DFT (r2SCAN) run on Ni4Au2Sn7 [C2/m] finished: lattice constant a = 14.49 Å, lattice constant b = 4.191 Å, lattice constant c = 9.045 Å, density = 9.666 g/cm³, mean distance to the nearest neighbour = 2.618 Å, β of the conventional cell = 114.1 °
hybrid DFT (HSE06) run on ZnAl2O4 spinel [Fd-3m], substitutional tin impurity at the zinc site (Sn(Zn)), 1 in 8 finished: lattice constant a = 8.150 Å, mean distance from the doped site to its 4 nearest neighbours = 2.157 Å, change in volume per atom = 2.591 %